Calculated properties

the gas-phase dissociation ScCl2(OMe)⁺ → ScCl2⁺ + OCH3 was studied in ωB97M-V//ωB97X-D3(BJ) (remark: not checked against measurements), where its dissociation energy (T = 0 K) equals 2.06 eV.
Within HSE06 + transition-state theory with r²SCAN prefactors, amorphous indium gallium zinc oxide (In:Ga:Zn = 2:1:1 in atomic ratio) with interstitial hydrogen (171-atom supercell, sample 8) (remark: a learned potential made the glass; the activation energy is too high, to judge by measurements) is found to have an activation energy of the defect diffusion coefficient, charge +1, 100–400 °C of 1.62 eV and a log10 of the frequency factor D<sub>0</sub> for diffusion in cm²/s, charge +1, 100–400 °C of -1.2.
non-crystalline Rh<sub>35</sub>Si<sub>65</sub> (simulated melt quench, clamped nuclei) was studied in LDA + Kubo-Greenwood on PBEsol geometries (remark: the same calculation in r2SCAN missed its lab check on glasses; such Si-rich glasses come out far too low; a learned potential made the glass), where its ρ(T → 0) equals 268 μΩ·cm.
Within DFT (PBEsol), Mg_2 on clean distorted-cubic TaN(100) (energetically preferred flat adsorption geometry) (remark: a soft, vacancy-free slab, unlike the real crystal) is found to have a smallest Mg-Mg separation within the cluster of 3.05 Å, a shortest distance to a surface N atom of 2.15 Å, a sum of the Hirshfeld spin moments of the cluster atoms of 0.0 μB and an adhesion energy relative to the free cluster frozen in its supported geometry (positive = bound) of 2.92 eV.